Crystal & Space group & System & Method & Formation energy [eV/atom] & observed \\
\hline
Th3P4-type Ti3N4 & - & - & r2SCAN & -1.48 & - \\
InAlTeO6 & P312 & - & LDA & -2.08 & - \\
Zn2ZrON2 & R3m & - & HSE06+D3 & -1.23 & - \\
CsLaRh4Ge4 & P4/nmm & - & r2SCAN & -0.72 & - \\
RbAlMo2O8 & C2/m & - & r2SCAN & -2.44 & - \\
PtAu & R-3m & - & r2SCAN+rVV10 & 0.02 & - \\
orthorhombic CaHfO3 & Pnma & - & r2SCAN & -3.65 & formation enthalpy = -433 kcal/mol (298 K) \\
Hf2TiRe & Fm-3m & - & r2SCAN+rVV10 & -0.18 & - \\
LiMg2AlSe4 & Pc & - & r2SCAN & -1.36 & - \\
LaTaO4 & C2/c & - & r2SCAN & -3.52 & - \\
NaLiPtGa & F-43m & - & r2SCAN+rVV10 & -0.41 & - \\
Ba5Ta2O10 & C2 & - & r2SCAN & -3.17 & - \\
C15 PrMg2 & - & - & PBE & -0.11 & - \\
L12 Zr3Al & - & - & PBE & -0.30 & - \\
Pt2SnSb & Pmmn & - & r2SCAN & -0.52 & - \\
Na3VO4 & Pnma & spin-restricted & r2SCAN & -2.35 & Na3VO4 (phase not stated): formation enthalpy = -1768 kJ/mol, or -2.2904 eV/atom (298 K) \\
SbO(AsO4) & C2/c & - & r2SCAN & -1.38 & - \\
ordered HfNI0.5Cl0.5 & P21/m & - & r2SCAN+D4 & -1.92 & - \\
NdRhIr2B2 & Cmmm & - & r2SCAN & -0.72 & - \\
RbTa(BO3)2 & R-3 & - & r2SCAN & -2.77 & - \\
Na3ScV2O8 & P-3m1 & - & r2SCAN & -2.70 & - \\
BeCN2 & Pbcm & - & r2SCAN+rVV10 & -0.63 & - \\
LaRu2Si2 & I4/mmm & - & PBE & -0.87 & - \\
NaBH3 & C2/m & - & PBE0 & -0.33 & - \\
Ge3As2 & C2/m & - & r2SCAN & -0.01 & - \\
Ru6SiP2 & P-62m & - & r2SCAN & -0.40 & - \\
Pt2Ag & Fd-3m & - & PBE & 0.03 & - \\
Mo5AlSi9H & C2 & spin-restricted & r2SCAN & -0.37 & - \\
Y3Co4Ge2Si2 & I4/mmm & - & r2SCAN & -0.68 & - \\
ScPd2Ga & Fm-3m & - & PBE & -0.86 & - \\
BaLaFeH7 & F-43m & - & r2SCAN & -0.38 & - \\
BaCuAs & P63/mmc & - & PBE & -0.78 & - \\